{"compound": "DyCoIn5", "space_group": "P4/mmm", "method": "DFT (PBEsol)", "full-QHA αV/3 at room temperature (PBEsol) [ppm/°C]": 16.1, "degree of compensation of positive thermal expansion by NTE modes at room temperature, calculated with PBEsol [%]": 0.0, "mismatch between the PBEsol mean linear thermal expansion coefficient at room temperature and 21 × 10⁻⁶ K⁻¹ [ppm/°C]": 6.2}
{"compound": "Ta2AuBe2", "space_group": "P4/mbm, no. 127", "method": "DFT (PBEsol)", "full-QHA αV/3 at room temperature (PBEsol) [ppm/°C]": 7.2, "PBEsol share of the thermal expansion from γ > 0 modes offset by γ < 0 modes at room temperature [%]": 0.0}
{"compound": "Rh3Pb7", "space_group": "Im-3m", "method": "DFT (PBEsol)", "full-QHA αV/3 at room temperature (PBEsol) [ppm/°C]": 17.1, "degree of compensation of positive thermal expansion by NTE modes at room temperature, calculated with PBEsol [%]": 0.0}
{"compound": "NaHgBi", "space_group": "P6_3mc, no. 186", "method": "DFT (PBEsol)", "full-QHA αV/3 at room temperature (PBEsol) [ppm/°C]": 27.9, "degree of compensation of positive thermal expansion by NTE modes at room temperature, calculated with PBEsol [%]": 0.0, "adiabatic dT/dP at room temperature (DFT-PBEsol) [K/GPa]": 14.3}
{"compound": "Yb3Mg", "space_group": "Pm-3m", "method": "PBEsol, fully quasi-harmonic", "full-QHA αV/3 at room temperature (PBEsol) [ppm/°C]": 20.1}
{"compound": "SrCaHg6", "space_group": "P-6m2", "method": "DFT (PBEsol)", "full-QHA αV/3 at room temperature (PBEsol) [ppm/°C]": 40.9, "degree of compensation of positive thermal expansion by NTE modes at room temperature, calculated with PBEsol [%]": 0.0, "adiabatic dT/dP at room temperature (DFT-PBEsol) [K/GPa]": 15.8}
{"compound": "ScHfAl3C4", "space_group": "P6_3mc, no. 186", "method": "DFT (PBEsol)", "full-QHA αV/3 at room temperature (PBEsol) [ppm/°C]": 7.0, "degree of compensation of positive thermal expansion by NTE modes at room temperature, calculated with PBEsol [%]": 0.0}
{"compound": "MoCoB", "space_group": "Pnma", "method": "DFT (PBEsol)", "full-QHA αV/3 at room temperature (PBEsol) [ppm/°C]": 6.3, "degree of compensation of positive thermal expansion by NTE modes at room temperature, calculated with PBEsol [%]": 0.0}
{"compound": "Ga2Al7", "space_group": "Cmmm, no. 65", "method": "DFT (PBEsol)", "full-QHA αV/3 at room temperature (PBEsol) [ppm/°C]": 27.1, "degree of compensation of positive thermal expansion by NTE modes at room temperature, calculated with PBEsol [%]": 0.0}
{"compound": "BaTaNbO6", "space_group": "P6_3, no. 173", "method": "DFT (PBEsol)", "full-QHA αV/3 at room temperature (PBEsol) [ppm/°C]": 4.8, "degree of compensation of positive thermal expansion by NTE modes at room temperature, calculated with PBEsol [%]": 32}
{"compound": "Dy2Pt4Ga3", "space_group": "Cmce, no. 64", "method": "DFT (PBEsol)", "full-QHA αV/3 at room temperature (PBEsol) [ppm/°C]": 12.3, "PBEsol share of the thermal expansion from γ > 0 modes offset by γ < 0 modes at room temperature [%]": 0.0}
{"compound": "TaW3N", "space_group": "P4/nmm", "method": "DFT (PBEsol)", "full-QHA αV/3 at room temperature (PBEsol) [ppm/°C]": 5.0, "degree of compensation of positive thermal expansion by NTE modes at room temperature, calculated with PBEsol [%]": 0.0, "absolute value of the average CLTE at room temperature, calculated with PBEsol [ppm/°C]": 4.9}